Computed values

Calculations on the transfer of one hydrogen atom from HCOOH* to the surface, leaving HCOO*, on Ru(10-15) initially covered with 1.8 EtCp groups/nm² (surface cell area 1.69 nm²) with rev-vdW-DF2 (remark: this method missed its lab check on clean surfaces' barriers; the clean surface's cell may differ in width) yield a transition-state destabilisation relative to the clean surface, both energies referenced to the gas (positive = less stable) of -0.02 eV.
With optB86b-vdW on r2SCAN geometries, we obtain for Rh diffusion via vacancies in AlRh (Pm-3m, #221) (self-diffusion, element-rich limits from the pure elements or the onset of spontaneous vacancy formation, other compounds neglected) (remark: the same calculation in r2SCAN missed its lab check; diffusion in real samples may be far faster) an activation energy of diffusion with equilibrium vacancies, Rh-rich of 5.06 eV and an activation energy of diffusion with equilibrium vacancies, Al-rich of 3.33 eV.
With r2SCAN, we obtain for Ti diffusion by exchange with a vacancy in RuSi (Pm-3m, #221) (on the Si sublattice, in a pair with one Si vacancy) a Bader charge of Ti in the lowest-energy configuration of 1.49 e, a Ti magnetic moment in the lowest-energy configuration of 0 μ_B, a defect-induced volume change upon relaxation, lowest-energy state of -3.0 Å3, a nearest titanium-ruthenium separation in the lowest-energy state of 2.52 angstrom and a nearest titanium-silicon separation in the lowest-energy state of 2.88 angstrom.
Calculations on an In vacancy near the Al2O3/InP(001) interface with In termination (depth 0.2 Å into InP from interface 1 (top cation-terminated InP(001)/Al2O3 interface), bonded to 3 O and 2 P) with r2SCAN (remark: one site in one model; includes a wider rearrangement of the stack; not converged with the cell's size; a charge may be bound only by the small cell; the same calculation in HSE06 missed its lab check) yield a Hubbard U of the defect level, U_eff, with q = -2 as the middle charge state of 1.38 eV.
Calculations on B on Si's site next to S on O's site in alpha-quartz SiO2 (P3221) (charge 0, spin 1/2, about C1 symmetry, nucleus: S with 1 Si at 2.09 Å, part of the defect and with the most spin) with r2SCAN on HSE06 geometries yield a C_Q(³³S) of -41.4 MHz and a site spin magnetisation (Voronoi-cell integration) of 0.854 electrons.
Calculations on the combined attack of HF and H3O⁺ on an In(OH)F(H2O)-OIn(OH)2(H2O) cluster representing In2O3 with In–O bond rupture in aqueous medium (3 more waters included explicitly, 1 mol dm⁻³ etchant with its components already associated, metal first takes up the new ligand) with PBE0-D3(BJ)/SMD//B3LYP-D4 (remark: this method missed its lab check; the change with temperature is unreliable; a structure keeps a stray imaginary mode; the metal has fewer neighbors than in many solids, so may react far more easily than its film; the metal may hold too few waters; ωB97M-V's barriers on metals are below measured ones; forms with a further bridge, which can be much lower, were left out) yield a log₁₀(k_TST/s⁻¹) per bond (80 °C, [preassociated etchant] = 1 M) of 5.0.
With ωB97M-V//ωB97X-D3(BJ), we obtain for the gas-phase protolysis SiH3N(CH3)2 + CH3CH(CH3)OH → SiH2(N(CH3)2)(OCH(CH3)2) + H2 a heat of reaction ΔH at 298 K of -107.5 kJ/mol, a reaction Gibbs energy Δ_rG at 100 °C and 1 bar of -82.5 kJ/mol, a reaction Gibbs energy Δ_rG at 200 °C and 1 bar of -75.3 kJ/mol, a reaction Gibbs energy Δ_rG at 300 °C and 1 bar of -68.2 kJ/mol and a reaction Gibbs energy Δ_rG at 400 °C and 1 bar of -61.3 kJ/mol.
With r2SCAN ΔSCF on r2SCAN+rVV10 geometries, we obtain for an N atom (in C9H24N3Zr; bonded to 2 C and Zr; one of 2 alike) of reacted Zr(NEtMe)4 (split into C9H24N3Zr (on Mo and O) and C3H8N (on Mo)) on Mo(110)-(2×1)-O (θ = 1/2, 3-fold hollow sites) (adsorption density 0.55 nm⁻²) (remark: its lab check passed, but had no case like this; other products may be lower) a binding energy of the N 1s photoemission line (zero at the Fermi level, calibrated using one measured line) of 397.53 eV.
Calculations on the dissociation of adsorbed Ir(CH2CHCH2)3 into adsorbed Ir(CH2CHCH2)2(CH2CCH2) and H on CH2CHCH2-precovered Ir(111) (1.9 CH2CHCH2 per nm²) (surface cell area 1.61 nm²) with harmonic transition-state theory on RPBE//rev-vdW-DF2 (remark: may be too fast, as any rise to the separated fragments isn't counted; the reactant is unbound in this method, so this means little) yield a log10(k_f/s⁻¹) at 200 °C of 8.1, a log10(k_f/s⁻¹) at 300 °C of 8.8 and a log10(k_f/s⁻¹) at 400 °C of 9.4.
Calculations on a Cl atom (bonded to 4 Cu of the surface) of the adsorbed product of the step SiH2Cl2 → SiH2Cl* + Cl* on adsorbate-free Cu(100) (adsorption density 0.99 nm⁻²) with r2SCAN ΔSCF on r2SCAN+rVV10 geometries (remark: its lab check passed, but had no case like this; the product may have lower forms) yield a binding energy of the Cl 2p3/2 photoemission line (zero at the Fermi level, calibrated using one measured line) of 198.71 eV.
Calculations on tetragonal P42/nmc HfO2 with V substituting 12.5% of the cation sites and N substituting 6.25% of the anion sites (no applied stress, one SQS realization with cell contents Hf28V4O60N4) with PBEsol (remark: the same calculation in r2SCAN+rVV10 missed its lab check; the tetragonal cell is distorted, and is tetragonal only on average) yield a tr(ε^S)/3 (static, relative) of 34.6, a smallest principal static relative permittivity, strain-clamped of 20.6, an intermediate principal value of the clamped static dielectric tensor of 38.4 and a maximum principal value of the clamped static dielectric tensor (constant strain) of 44.8.
Calculations on a Ru atom occupying a Ti lattice site (Ru_Ti) in rutile O2Ti (spin-polarized, total moment 1 μB at charge state +3 and 2 μB at charge state +2) with HSE06 + one-dimensional multiphonon theory (remark: depends on the cell's size; the host also self-traps holes; from an extrapolated curve; such values missed their lab check badly, and real capture can be far faster) yield a direct nonradiative multiphonon hole capture cross section at T = 300 K, initial charge state +2 of 1.1e-16 cm², a direct nonradiative multiphonon hole capture cross section at T = 150 K, initial charge state +2 of 1.1e-16 cm², a direct nonradiative multiphonon hole capture cross section at T = 450 K, initial charge state +2 of 1e-16 cm², a direct multiphonon rate coefficient for hole capture at T = 300 K into the defect with initial charge q = +2 of 7.7e-10 cm³/s and a thermal activation energy of σ_p near 300 K, hole capture by the defect in charge state +2 of 0.00 eV.